Calculated properties

r²SCAN predicts that a neutral Sn-on-Se antisite (next to 1 Sn and 2 Te) in a sheet of Sn2TeSe6 (27-atom cell) (remark: doubtful) has an ionisation energy of 5.78 eV. GGA-PBEsol predicts that the (101) surface plane of Pd2La2O5 (space group P42/m) (8.5 Å film) has an ionisation energy of 4.64 eV. HSE predicts that the (010) surface plane of BiCuSrS3 (space group P21/m) (3.9 Å film) has an ionisation energy of 5.06 eV. vdW-DF3-opt2 gives the (110) surface plane of Bi2Ti2O7 (bismuth pyrotitanate) (space group C2/m) (5.6 Å film) an ionisation energy of 6.96 eV.